Calculated properties

- KClF$_{2}$ (P6$_{3}$/mmc, #194): DFT (LDA) volume per atom 20.1 A^3/atom